{"formula": "bare W(110) versus amorphous Si3N4 with 4.3 NH2 and 4.3 NH per nm²", "case": "initial uptake of tetrakis(dimethylamido)hafnium after the inhibitor hexafluoroacetylacetone (enol) (100 Pa; a layer with a one-molecule gap in each cell wherever it stays), precursor pressure of 10 Pa", "xc": "transition-state theory on rev-vdW-DF2//r2SCAN+rVV10 (no better than guessing on published processes)", "remark": "this method missed its lab check on sticking probabilities; first steps on ideal surfaces, not a film's selectivity; one patch of a glass that a learned potential made; the slab has a lower form; this approach missed its lab check on selectivity; uptake on Si3N4 may be too low; uptake on W(110) may be too high", "log10 uptake rate on W(110) minus log10 uptake rate on Si3N4 at 150 °C": 3.1, "log10 uptake rate on W(110) minus log10 uptake rate on Si3N4 at 250 °C": 2.1, "log10 uptake rate on W(110) minus log10 uptake rate on Si3N4 at 350 °C": 1.4}